DFT results

defect chalcopyrite CdGa₂Se₄ / DFT-HSE06 (remark: doubtful: it includes the strain energy of another functional's geometry) / formation energy -0.74 eV/atom
Cd₂Hg₂Se₅Sn (space group I-4m2) / DFT-r2SCAN / formation energy -0.41 eV/atom